DFT results

Crystal  Case  Theory  Remark  Result
Si2H6 on Ir(111) precovered with 0.25 ML O in fcc sites, (2×2) cell  coverage 0.98 per nm², reacted: split into SiOH (with O from the surface, on Ir), 4 × H (on Ir) and SiH (on Ir and O), 4 Si-H and 1 Si-Si bonds opened  r²SCAN+rVV10  some Bader basins are ill defined  QTAIM net charge on the adsorbate's original atoms 3.52 e
SOCl2 on clean Cu(111)  coverage 1.14 per nm², reacted: split into SO (on Cu) and 2 × Cl (on Cu), 2 S-Cl bonds opened  r²SCAN+rVV10  -  QTAIM net charge on the adsorbate's original atoms -1.74 e; ΔWF on adsorption 0.48 eV
SiBr4 adsorbed on bare W(110)  coverage 0.88 per nm², reacted: split into SiBr (on W) and 3 × Br (on W), 3 Br-Si bonds opened  r²SCAN+rVV10  -  QTAIM net charge on the adsorbate's original atoms -1.94 e; ΔWF on adsorption -0.33 eV
XeF2 adsorbed on bare RuAl(110)  coverage 1.00 per nm², reacted: split into Xe (on Ru), F (on Al) and F (on Al and Ru), 2 Xe-F bonds opened  r²SCAN+rVV10  -  QTAIM net charge on the adsorbate's original atoms -1.66 e; ΔWF on adsorption -0.16 eV
HCl adsorbate on a clean GaN(10-10) substrate  coverage 1.01 per nm², reacted: split into Cl (on Ga) and H (on N), 1 Cl-H bond opened  r²SCAN+rVV10  -  QTAIM net charge on the adsorbate's original atoms -0.26 e; VL shift upon adsorption 0.46 eV
trimethylindium on clean Pt(111)  coverage 0.94 per nm², reacted: split into InCH3 (on Pt) and 2 × CH3 (on Pt), 2 In-C bonds opened  r²SCAN+rVV10  -  QTAIM net charge on the adsorbate's original atoms 0.70 e; ΔWF on adsorption -1.15 eV
F2 on clean Mo(110)  coverage 0.89 per nm², reacted: split into 2 × F (on Mo), 1 F-F bond opened  r²SCAN+rVV10  -  QTAIM net charge on the adsorbate's original atoms -1.48 e; ΔWF on adsorption 0.02 eV
XeF2/Ge(100)-p(2×2), clean surface with buckled dimers  coverage 0.78 per nm², reacted: split into Xe (unbound) and 2 × F (on Ge), 2 Xe-F bonds opened  r²SCAN+rVV10  -  QTAIM net charge on the adsorbate's original atoms -1.39 e; VL shift upon adsorption 0.27 eV
Cl2 on the bare (010) surface of orthorhombic NiSi (Pnma, b the shortest lattice parameter)  coverage 0.89 per nm², reacted: split into 2 × Cl (on Si), 1 Cl-Cl bond opened  r²SCAN+rVV10  the thin slab distorts; the surface is metastable, as it has a lower form  QTAIM net charge on the adsorbate's original atoms -1.55 e; ΔWF on adsorption 0.29 eV
OH* on diamond(100)-2×1 with singly H-terminated dimer atoms  coverage 0.99 per nm², reacted: OH2 (with H from the surface, unbound)  r²SCAN+rVV10  -  QTAIM net charge on the adsorbate's original atoms -0.61 e; VL shift upon adsorption 0.33 eV; absolute value of the Hirshfeld magnetic moment on the adsorbate 0.06 μB
AlHMe2 adsorbed on bare Co(0001)  coverage 1.19 per nm², reacted: split into AlCH3 (on Co), H (on Co) and CH3 (on Co), 1 Al-H and 1 Al-C bonds opened  r²SCAN+rVV10  -  QTAIM net charge on the adsorbate's original atoms 0.32 e; ΔWF on adsorption -0.79 eV; absolute value of the Hirshfeld magnetic moment on the adsorbate 0.16 μB
WCl6 adsorbed on Ru(0001)-(2×2)-O with 0.25 ML O in hcp hollows  coverage 0.99 per nm², reacted: split into WCl4 (on O and Ru) and 2 × Cl (on Ru), 2 W-Cl bonds opened  r²SCAN+rVV10  -  QTAIM net charge on the adsorbate's original atoms -0.81 e; ΔWF on adsorption 0.32 eV